Calculated properties

Task: estimate the PBE result for tetragonal ordered Sn0.5Si0.5O2 [I4_1/a].
Answer: density 5.755 g/cm³, mean distance to the nearest neighbour 1.742 Å, lattice constant a 4.710 Å, lattice constant c 10.97 Å and mean distance from Si to its 4 nearest neighbours 1.670 Å